TaNbSb2O10 in Pm (+2.4% biaxial strain in the (001) plane) was studied in DFT (PBEsol), where its energy relative to the unstrained cell equals 14.66 meV/atom and its mean in-plane stress, positive in tension equals 7.764 GPa.
Within PET-MAD-S 1.6 (machine-learned potential), CaH2 in Fm-3m is found to have a shear modulus (Hill average) of 30.54 GPa, a Young's modulus (Hill average) of 73.93 GPa, an elastic constant C11 of 85.08 GPa, an elastic constant C12 of 21.29 GPa and an elastic constant C44 of 29.66 GPa.
Within PBE+D3(BJ), Pt4S3Se3Te2 in Pm, monoclinic (+1.5% uniaxial deformation along [100]) (remark: doubtful) is found to have a density of states within about 0.4 eV of the Fermi level of 0.254 states/eV per atom.
Within r2SCAN meta-GGA, K14Ni2O9 in P1, triclinic is found to have a net magnetic moment of 0.16 μB/atom.